Simulation summary

InAlP2 (P-4m2), -3% biaxial strain in the (100) plane by DFT (PBEsol) (remark: without LO-TO splitting) => highest Γ-point phonon frequency 445 cm⁻¹